Simulation summary

r2SCAN-D4//PBE0-D3(BJ) gives the gas-phase reaction Mo(C6H6)(CO)3 → Mo(CO)3 + C6H6 (remark: not checked against measurements) a reaction enthalpy at 298 K of 243.7 kJ/mol.

HSE06 on r2SCAN geometries gives an O atom (neighbours Zn at 1.89 Å (which has 4 O), Ga at 1.97 Å (6 O), In at 2.19 Å (6 O), In at 2.34 Å (7 O); 2.52 Å from the defect) at interstitial H (charge 0; as H on metal; nearest metals Zn at 1.8 Å, Zn at 2.3 Å, In at 3.2 Å, Ga at 3.2 Å and In at 3.3 Å) in am-InGaZnO4 (remark: a learned potential made the glass; the structure isn't a minimum in HSE06; this form is never the stable one in HSE06) an isotropic ¹⁷O hyperfine coupling of -29.5 MHz, a principal ¹⁷O hyperfine value (smallest in size) of -10.9 MHz, a principal ¹⁷O hyperfine value (middle in size) of -11.1 MHz and a principal ¹⁷O hyperfine value (largest in size) of -66.5 MHz.

r2SCAN predicts that Ge on Si's site in alpha-quartz SiO2 in P3221 (charge 0) (remark: such values missed their lab check) has an initial-state O 1s binding-energy shift from the perfect crystal (mean over 4 atoms 1.7 Å from the defect's centre) of 0.22 eV, an initial-state O 1s binding-energy shift from the perfect crystal (mean over 4 atoms 3.5 Å from the defect's centre) of 0.05 eV, an initial-state O 1s binding-energy shift from the perfect crystal (mean over 2 atoms 3.6 Å from the defect's centre) of 0.02 eV and an initial-state O 1s binding-energy shift from the perfect crystal (one atom 4.0 Å from the defect's centre) of 0.01 eV.

transition-state theory with Eckart tunneling on ωB97M-V//ωB97X-D3(BJ) gives the gas-phase oxidative addition Ru(C2H5)Cp(CO) + CH3CH2I → Ru(C2H5)2CpI(CO) (remark: this method missed its lab check on rates; may be far slower at low pressure; backside and radical paths weren't searched) a log10 of the reaction probability per collision (100 °C, high-pressure limit) of -21.3, a log10 of the reaction probability per collision (200 °C, high-pressure limit) of -18.1, a log10 of the reaction probability per collision (300 °C, high-pressure limit) of -16.0 and a log10 of the reaction probability per collision (400 °C, high-pressure limit) of -14.5.